Simulation summary

According to SevenNet-l3i5 (machine-learned potential), Al6GaN3As4 in R3m has a shear modulus (Hill average) of 28.83 GPa, a Young's modulus (Hill average) of 77.42 GPa, an elastic constant C11 of 115.1 GPa, an elastic constant C12 of 59.55 GPa, an elastic constant C13 of 57.74 GPa and an elastic constant C33 of 167.8 GPa.

According to GGA-PBEsol, ordered Sn0.25Si0.75 in P-6m2 has a volume of 23.2 Å³ per atom.

According to SevenNet-l3i5 (machine-learned potential), Ta2Mo in P-3m1 has a formation energy of -0.15 eV per atom.

At the r²SCAN level, Ni2Ga2Sn in P-3m1 (ε_biax = -4.5% in the (0001) plane) (remark: without LO-TO splitting) shows a highest zone-center phonon of 260 cm⁻¹.

At the WC level, Na2AgAuSe2 in P-6m2 shows a formation energy of -0.55 eV per atom.

At the r²SCAN level, AgZn2InSe4 in I-42m (-4.5% biaxial strain in the (001) plane) (remark: without LO-TO splitting) shows a highest zone-center phonon of 230 cm⁻¹.

According to HSE, HfRh2Pt in P4/mmm has a computed band gap of 0.00 eV.

At the r2SCAN+D3(BJ) level, ordered Hf0.5Zr0.5PtSe2Te2 in Cm shows a formation energy of -0.84 eV per atom.

According to HSE, SrCaSn2O6 in Imm2 (on the lattice of SrPbSn2O6) has a computed band gap of 3.35 eV.

At the r²SCAN level, BaPbBO3Br in P3 shows a computed smallest direct gap of 4.522 eV.

At the HSE level, Zn2SnSe4 in I-4 (pressure: 1.5 GPa) shows a computed smallest direct gap of 1.796 eV.

At the HSE level, Sb4S5Te in C2/m shows a formation energy of -0.15 eV per atom.

According to GGA-PBEsol, Rb4OSe in P4/mmm has a formation energy of -0.96 eV per atom.

At the LDA level, Pt3Rh in Pm-3m shows a volume of 14.3 Å³ per atom.

At the r²SCAN level, CaY2SnC in P4/mmm shows a volume of 23.8 Å³ per atom.

At the rVV10 level, ZrSn2Te6 in C2/m shows a lowest optical phonon at the zone centre (negative if imaginary) of 27.18 cm⁻¹.

At the HISS level, ZnAl2SnN4 in I-4 shows an electron effective mass of 0.28 electron masses.

According to MS2, CsGaPH in P3m1 has a volume of 23.3 Å³ per atom.

According to GGA-PBEsol, copper thiophosphate in I-42m has an electron effective mass of 0.52 electron masses.

At the r2SCAN+D3(BJ) level, InGaTe3 in Cmc21 shows a formation energy of -0.38 eV per atom.

At the HSE level, Zn2InPN4 in I-4 shows a computed band gap of 2.79 eV.

At the MACE-MPA-0 (machine-learned potential) level, Na2ScSbSe4 in P2/m shows a bulk modulus of 38 GPa.

At the optB86b-vdW level, HfRh2Zn in Pmmm (on the lattice of TaRh2Zn) shows a density of states within about 0.2 eV of the Fermi level of 0.305 states/eV per atom and a mean Fermi velocity of 5.993 10⁵ m/s.

According to GGA-PBEsol, ordered FrTlI1.5Br0.5 in Pm has a bulk modulus of 14 GPa.